Calculated properties

compound & space group & system & theory & remark & result & expt. \\
\hline
Cs$_3$Hg$_2$MnCl$_9$ (cesium mercury manganese chloride) & No. 166 & - & r2SCAN+rVV10 & - & magnetization M 0.0 μB per atom & - \\
AcHf$_4$N$_6$ (actinium hafnium nitride) & No. 63 & - & HSE06 & - & computed band-gap energy 0.0 eV & - \\
AsTe$_2$ & No. 5 & - & optB86b-vdW & - & magnetization M 0.0 μB per atom & - \\
InHf$_4$S$_8$ (indium hafnium sulfide) & No. 166 & - & r2SCAN+rVV10 & - & formation energy of the most stable exchange antisite pair 2.96 eV & - \\
ZrW$_2$ intermetallic & No. 227 & - & PBEsol & - & modulus of elasticity in shear 89 GPa; Young's modulus of elasticity 237 GPa & - \\
Si2BSb & I-42d & (103) surface & r2SCAN & - & work function 4.7 eV & - \\
BaLaCuTe3 & Pnma & - & derived from a search for surface states (r2SCAN+rVV10) & may differ on a face or cut of like energy & surface-to-bulk band gap ratio (semilocal DFT) 63 % & - \\
Zn$_2$AuGaO$_4$ (zinc gold gallium oxide) & No. 121 & (110) surface & r2SCAN & perhaps lowered by a distortion & surface energy 0.8 J/m² & - \\
antimony telluride & No. 164 & treated as non-magnetic & r2SCAN+rVV10 & - & computed band-gap energy 0.4 eV & Sb2Te3 (rhombohedral, R-3m): band gap = 0.3 eV \\
rutile magnesium fluoride & No. 136 & treated as non-magnetic & r2SCAN & - & formation energy -3.8 eV per atom & MgF2 (sellaite, P42/mnm): formation enthalpy = -1124.2 kJ/mol (298 K) \\
Bi$_3$SbTe$_6$ & No. 11 & Ag interstitial defect & the study of a defect (r2SCAN+rVV10, against HSE06's band edges) & - & defect formation energy at mid-gap under the most favorable growth conditions 0.06 eV; interstitial formation energy at mid-gap (elemental reference) 0.05 eV & - \\
CdIn$_2$SnAs$_4$ (cadmium indium tin arsenide) & No. 121 & - & r2SCAN+rVV10 & - & bulk modulus B$_0$ 59 GPa & - \\
Cu$_6$Y$_{18}$GeSi$_5$S$_{42}$ & No. 146 & - & r2SCANh & - & magnetization M 0.0 μB per atom & - \\
Ti4TaN4 & I4/m & - & LDA & - & density 7.75 g/cm3; energy above the convex hull of competing phases 35 meV atom⁻¹; N(E$_F$) 0.43 per eV per atom & - \\
TaCo2B4 & Immm & (015) surface, no spin & r2SCAN & - & surface energy 3.0 J/m² & - \\
D022 titanium trialuminide & - & B interstitial defect & r2SCAN & - & binding energy of a single interstitial B atom -0.97 eV; lattice volume expansion due to a single boron interstitial 10.2 Å³; ΔM$_{tot}$ of the cell on adding one B atom 0.00 Bohr magnetons & - \\
1T-niobium ditelluride(0001) surface & No. 164 & - & r2SCAN+D4 & - & work function 4.7 eV & - \\
ScIn3N4 & Cm & - & r2SCAN+rVV10 & - & bulk modulus B$_0$ 146 GPa & - \\
GaAgGe$_2$Se$_6$(010) surface & No. 9 & - & r2SCAN+rVV10 & perhaps lowered by a distortion & surface energy 0.5 J/m² & - \\
Y$_2$Pt$_3$In$_5$ intermetallic & No. 36 & - & r2SCAN & - & bulk modulus B$_0$ 103 GPa & - \\
AgCrS$_2$O$_8$ & No. 12 & - & r2SCAN+rVV10 & - & formation energy -1.6 eV per atom & - \\
Pd15AgSn4 & P4/mmm & - & r2SCAN & - & bulk modulus B$_0$ 164 GPa & - \\
Zr4TiSiSb2 & I4/mcm & - & r2SCAN+rVV10 & - & mean atomic volume 20 A^3/atom & - \\
1T-hafnium ditelluride(0001) surface & No. 164 & - & r2SCAN+rVV10 & - & work function 4.9 eV & - \\
aragonite-type barium carbonate & - & - & r2SCAN & - & computed band-gap energy 5.0 eV & - \\
Rb$_3$Pt$_4$Tl$_4$ intermetallic & No. 217 & - & r2SCAN+rVV10 & - & magnetization M 0.0 μB per atom & - \\
MgP$_2$ (magnesium phosphide) & No. 15 & (11-1) surface & r2SCAN & - & surface energy 0.6 J/m² & - \\
Sn$_7$SiO$_{16}$ & No. 71 & - & r2SCAN & - & formation energy -1.9 eV per atom & - \\
BeCu$_2$SiTe$_4$(110) surface & No. 121 & - & r2SCAN+rVV10 & may be polar & surface energy 0.6 J/m² & - \\
MgCd$_3$Te$_4$ (magnesium cadmium telluride) & No. 38 & - & r2SCAN & - & formation energy -0.7 eV per atom & - \\
YRuO4 & Pc & (10-1) surface & r2SCAN & may be polar & surface energy 1.3 J/m² & - \\
SnIrSe (tin iridium selenide) & No. 4 & - & HSE06 & - & computed band-gap energy 1.2 eV & - \\